When LaAs3O9 [C2221] is calculated with r²SCAN shifted to the HSE06 gap, the static refractive index n(0) is 1.72, the electronic dielectric constant is 2.95, the 589 nm refractive index is 1.74, the long-wavelength birefringence is 0.050, the double refraction for 589 nm light is 0.053 and the Abbe number Vd is 46.

We ran r²SCAN+U+rVV10 on K2WCl6 [C2/m] and found that its mass density is 3.36 g/cm³.

We ran r²SCAN on Rh4GaAs [Pmc2_1] and found that its unscreened free-carrier plasma energy ħω_p is 2.49 eV, its minimum Drude plasma frequency over polarization directions is 2.32 eV, its lowest-energy plasmon is 22.46 eV, its localised surface plasmon Q factor (−ε1/ε2) for 633 nm light is 0.11, its opaque-surface solar absorptance α_sol is 39 % and its light transmittance τv of a 10 nm layer is 19 %.

We ran r²SCAN on Sr3Ni2Cu4P6 [Immm] and found that its enthalpy of formation is -0.7 eV per atom.